Nb3Rh4Pd in Pmma by r2SCAN => real dielectric function ε_1(633 nm) -0.14, imaginary part of the dielectric constant at a wavelength of 633 nm 33
Ca₂InGa₃Al₄ in P4̄m2 by r2SCAN => mean Bader charge on calcium atoms 1.39 e, mean Bader charge on indium atoms -1.05 e, mean Bader charge on gallium atoms -1.80 e, mean Bader charge on aluminum atoms 0.92 e
Sr₂Cu₂PuS₅ in C2/m by r2SCAN => size of the spin moment per plutonium atom with spin-orbit interaction included 3.92 μ_B, total spin moment M_spin with spin–orbit coupling (SOC) 3.85 μB per formula unit
Na₂AgScCl₆ in R3 by r2SCAN+rVV10 => in-plane (ab) hole effective mass 5.8 mₑ, m*_h,∥c 4.5 mₑ
CaAg2CoF6 in P21/c by r2SCAN+U => magnetic moment on the cobalt atom 2.65 μ_B
RuPd₈ in I4/mmm by r2SCAN => ΔH_f 0.04 eV/atom
Zr₃RhO in Cmcm by r2SCAN => bulk elastic modulus 167 GPa
NiCoMnTe3 in P21/m by r2SCAN+rVV10 => mean Bader charge on nickel atoms -0.12 e, mean Bader charge on cobalt atoms 0.23 e, mean Bader charge on manganese atoms 0.85 e, mean Bader charge on tellurium atoms -0.32 e
Ag₅Au₂Ga₂ in C2/m by r2SCAN => density of states at the Fermi level 0.29 per eV per atom
KNaMn₂F₆ in Cm by r2SCAN+U => separation of the two highest valence bands in the VBM spin channel 0.01 eV
ZnMn₂F₆ in Pnnm by r2SCAN+U => density of states effective mass for electrons 0.53 mₑ, conduction band effective density of states N_c at 300 K 9.7e+18 per cm³, splitting between the lowest CB and the next like-spin CB 1.85 eV, hole effective mass 17 mₑ, hole density-of-states effective mass 13 mₑ, effective density of states for holes at T = 300 K 1.2e+21 per cm³
Gd₃CuAl₃Ge₂ in P6̄2m by r2SCAN => magnetic moment per atom 0.00 μB per atom